Simulation summary

According to r2SCAN with HSE06 band edges, Ca vacancy in SrCaSi in Pnma (remark: further charges may be stable) has a charge-state transition level (3+/2−) referenced to the VBM of 0.23 eV and a charge-state transition level (3+/2−) under the CBM of 0.62 eV.
According to r2SCAN, a (110)-oriented surface of Ga3OsTb in Pm-3m (outermost layer TbOsGa5, subsurface 2 Ga) has an electron work function of 4.58 eV.